When PbSn2CdS4 (P2/m) is calculated with PET-OMAD-S (machine-learned potential), the formation energy is -0.49 eV per atom. When CuMoSe4 (P1) (ordering with P1 symmetry, 67% of pairs unlike) is calculated with PBEsol, the ρ is 6.790 g/cm³, the mean nearest-neighbour (NN) spacing is 2.436 Å, the lattice parameter a is 8.103 Å, the unit cell dimension b is 8.279 Å and the unit-cell edge length c is 8.648 Å.